{"compound": "amorphous SiN:H network in which H makes up 20% of the atoms (Si₄₄N₆₂H₂₆ cell)", "system": "one Ne atom, most stable location in one simulation box, center-to-nearest-atom distance in undisturbed glass: 2.65 Å, shortest contact: Ne···H 2.65 Å", "method": "r2SCAN+rVV10", "remark": "not checked against measurements; the glass is a bond-switching model", "dissolution energy (referenced to the free gas, negative if favorable) [eV]": -0.16, "ZPE correction to E_sol [eV]": 0.01}
{"compound": "reaction COS(g) + e⁻ → CS⁺(g) + O⁻(g) + e⁻", "method": "r2SCAN-D4//ωB97X-D3(BJ)", "remark": "not checked against measurements", "thermodynamic threshold energy at 0 K [eV]": 17.02}
{"compound": "amorphous HfO₂ with 6.7 OH groups/nm²", "system": "C atom (bonded to H and 2 C; one of 3 alike) of intact adsorbed pyridine, surface concentration Γ = 0.84 nm⁻²", "method": "r2SCAN ΔSCF on r2SCAN+rVV10 geometries", "remark": "not checked against measurements; one small patch, and a learned potential made the glass", "core-level C 1s binding-energy shift (relative to C bonded to H and 2 C in gaseous pyridine, 1.39 and 1.39 Å from its heavy neighbours) [eV]": -0.73, "initial-state part of the C 1s shift (relative to C bonded to H and 2 C in gaseous pyridine, 1.39 and 1.39 Å from its heavy neighbours) [eV]": 0.50, "final-state (screening) part of the C 1s shift (relative to C bonded to H and 2 C in gaseous pyridine, 1.39 and 1.39 Å from its heavy neighbours) [eV]": -1.23}
{"compound": "amorphous Al₂O₃/amorphous In₃GaZn₂O₈ heterostructure", "system": "O vacancy with added H (charge +3; 2.2 Å into the amorphous In3GaZn2O8 from the interface; nearest its centre are H at 0.0 Å, O at 1.0 Å and O at 1.9 Å) in a stack", "method": "PBEsol on HSE06 geometries", "remark": "atoms' shifts narrowly missed their lab check; one small model of the interface; includes a wider rearrangement of the stack; atoms move off their sites; the passivant doesn't stay bonded at the defect", "initial-state In 3d binding energy shift due to the defect, for a single atom 3.4 Å from the defect centre [eV]": 0.63, "initial-state O 1s binding energy shift due to the defect, for a single atom 3.6 Å from the defect centre [eV]": 0.81, "initial-state O 1s binding energy shift due to the defect, for a single atom 3.7 Å from the defect centre [eV]": 0.27}
{"compound": "α-cristobalite SiO₂(101) with single silanols (one OH per surface Si) at 4.9 per nm²", "system": "reaction O-Zr(NEtMe)3* + NH3 → O-Zr(NH2)(NEtMe)2* + HNEtMe (co-reactant's ligand exchange; following O-H* + Zr(NEtMe)4 → O-Zr(NEtMe)3* + HNEtMe; the grafted Zr is bonded to one O and one OH of the surface), 1.63 nm² surface cell", "method": "ωB97M-V//r2SCAN+rVV10", "remark": "r2SCAN+rVV10 missed its lab check on barriers; a lower path may exist", "activation barrier relative to the adsorbed state [eV]": 0.54, "ΔETS with reactants at infinite separation as reference [eV]": -0.16, "reverse barrier from an intermediate [eV]": 0.31, "effective energy barrier including the desorption step (largest climb from any state to any later state) [eV]": 1.30}
{"compound": "ring-C6 adsorbed on Ir(111)", "system": "ring-C6: a ring of bare carbon atoms", "method": "rev-vdW-DF2", "net QTAIM charge on the adsorbate [e]": -1.04, "work function change upon adsorption at one adsorbate per 1.03 nm² [eV]": -0.30, "largest harmonic frequency of the adsorbed species [cm⁻¹]": 1137}
{"compound": "GaP", "space_group": "F-43m", "system": "shear displacement of 1/2[1-10] across the (111) slip plane, shuffle plane, 3% tension along the slip-plane normal, work done against that constant stress included", "method": "PBEsol on r2SCAN geometries", "remark": "not checked against measurements", "γus (normal and lateral relaxation) [mJ/m²]": 1283}
{"compound": "polar orthorhombic (Pca21) ZrO2 with Lu on 3.12% of the cation sites and Ta on 3.12% of the cation sites", "system": "stress-free, one quasi-random Zr30LuTaO64 cell", "method": "r2SCAN+rVV10", "Bader charge of Lu (average) [e]": 2.22, "Bader charge of Zr (average) [e]": 2.69, "Bader charge of Ta (average) [e]": 3.04, "Bader charge of O (average) [e]": -1.34}